Simulation summary

Ag₈Se (I4/mmm) was studied in r2SCAN+rVV10, where its density equals 9.94 g/cm³, its energy above competing phases equals 37 meV/atom, its cohesive energy equals 3.11 eV/atom and its states at Fermi level equals 0.22 per eV per atom. Within r²SCAN, Sc₄OsPt₃ (P4/mmm) is found to have a density of 11.44 g/cm³, an energy above competing phases of 16 meV/atom, a cohesive energy of 6.28 eV/atom and a states at Fermi level of 0.43 per eV per atom. FeTiSbO₆ (P4₂nm) was studied in r2SCAN+U+rVV10, where its density equals 5.48 g/cm³ and its energy above competing phases equals 6 meV/atom. Within r²SCAN, Y₂MgPd₂ (P4/mbm) is found to have a density of 6.19 g/cm³, an energy above competing phases of 2 meV/atom, a cohesive energy of 4.41 eV/atom and a states at Fermi level of 0.71 per eV per atom. Within r²SCAN, Zr2Ir3Si5 (Ibam) is found to have a density of 9.52 g/cm³, an energy above competing phases of 4 meV/atom, a cohesive energy of 6.51 eV/atom and a states at Fermi level of 0.23 per eV per atom. SrNd2Al2O7 (I4/mmm) was studied in r2SCAN+rVV10, where its density equals 6.47 g/cm³ and its energy above competing phases equals -8 meV/atom. La4Sn2O (I4/mmm) was studied in r²SCAN, where its density equals 6.39 g/cm³, its energy above competing phases equals 34 meV/atom, its cohesive energy equals 5.07 eV/atom and its states at Fermi level equals 0.47 per eV per atom. Cd₂As₃I (C2/c) was studied in r²SCAN, where its density equals 5.87 g/cm³, its energy above competing phases equals -11 meV/atom and its cohesive energy equals 2.31 eV/atom.